Simulation summary

Within PBEsol, LiMoO$_{3}$ (R$\bar{3}$c) is found to have an average volume per atom of 10 Å^3/atom. Within PBE, gallium replacing nickel in AlCuNiRu (F$\bar{4}$3m) (1/8 substitution) is found to have an energy of substitution of -0.8 eV. Within LDA, B2 AlFe(110) surface (8.0 Å thick film) (remark: doubtful: it includes the strain energy of another functional's geometry) is found to have a surface formation energy of 2.5 J/m². NiRu$_{3}$(110) surface (Pmmm) (8.6 Å thick film) was studied in PBE, where its workfunction equals 5.2 eV. Within LDA, a neutral iron vacancy in a sheet of iron phosphorus trisulfide (30-site supercell) is found to have a net spin magnetisation per cell of 1.999 μ_B and a maximum atom-resolved spin moment of 0.434 μ_B. Within PBEsol, MgO$_{2}$Zn(11$\bar{2}$0) surface (P3m1) (4.9 Å thick film) is found to have an average nearest-neighbor distance of 1.906 angstrom, a distance between the top and bottom atomic planes of the slab of 3.294 angstrom and a closest atom–atom distance of 1.866 angstrom. Within LDA, the (11-20) surface of NiAs-type TiAs (P63/mmc) (7.2 Å film) (remark: doubtful: it includes the strain energy of another functional's geometry) is found to have a surface formation energy of 1.6 J/m². A thin film exposing the (0001) face of scandium oxide (thickness of about 7 Å, with substitution of the outermost O by S) was studied in PBEsol, where its density of states within about 0.2 eV of the Fermi energy equals 0.221 states/eV per atom.